DFT results

formula; symmetry; system; theory; remark; result
InMgLiO3; #44; -; SCAN; doubtful; hole effective mass (harmonic mean over directions) 1.166 m₀
PdRb2F3Br; #38; (110) facet, 3.6 Å thick; r2SCAN; doubtful: the cells may differ in a second way, such as a distortion that only some of them made, so their differences needn't come from the stated change; ionization energy 5.31 eV
AgPd2RhSc4; #166; (10-10) facet, 5.3 Å thick; r2SCAN; -; specific surface energy 1.44 J/m^2
V4Ba3O13; #15; -; r2SCAN; -; enthalpy of formation -2.96 eV atom⁻¹